Simulation summary

We ran PET-OMAD-S (machine-learned potential) on ordered BeGe0.5Si0.5As2 (space group Ama2, orthorhombic) and found that its E_f is -0.16 eV/atom.
We ran LAK on HNiTe2 (space group Pmn21, orthorhombic) (remark: doubtful: it includes the strain energy of another functional's geometry) and found that its E_f is 0.02 eV/atom.
When Hf2CrRh (space group P4/mmm, tetragonal) is calculated with PET-OMat-S (machine-learned potential), the E_f is -0.44 eV/atom.
We ran MACE-MPA-0 (machine-learned potential) on MnAu5 (space group Cmmm, orthorhombic) and found that its E_f is -0.05 eV/atom.
When HgCd2SSe2 (space group Cm) is calculated with PET-OMat-S+D3(BJ) (machine-learned potential), the E_f is -0.45 eV/atom.
We ran HSE06 on Mg6AgGa2 (space group P-62m, hexagonal) and found that its E_f is -0.15 eV/atom.
When Mo2ZnC (space group R3m, rhombohedral) is calculated with r2SCAN, the E_f is -0.05 eV/atom.
When Hf2FeIr2CoGa2 (space group P-4m2, tetragonal) is calculated with HSE06, the E_f is -0.69 eV/atom.
When Ga3Sb2 (space group R-3m, rhombohedral) is calculated with PBEsol, the E_f is 0.05 eV/atom.
We ran HSE06 on ordered Ga0.5Al0.5P0.25Sb0.75 (space group P1, triclinic) (ordered P1 structure with 42% unlike-atom pairs) and found that its E_f is -0.31 eV/atom.
We ran PET-OMat-S (machine-learned potential) on Mn2CoZnC (space group P4/mmm, tetragonal) and found that its E_f is -0.09 eV/atom.
We ran r2SCAN on BeZnSnGeP4 (space group Aem2) and found that its E_f is -0.24 eV/atom.